Computed values

| compound | symmetry | case | theory | result | experiment |
|---|---|---|---|---|---|
| CuPt-ordered GaInP$_{2}$ | - | - | HSE06@PBE | theoretical bandgap 1.2 eV | band gap = 1.8 eV (CuPt-ordered, 298 K, spontaneously ordered sample, approximate value) |
| MgCdS$_{2}$ (11$\bar{2}$0) | P3m1 | 8.2 Å thick film | SCAN | theoretical smallest direct gap 2.998 eV | - |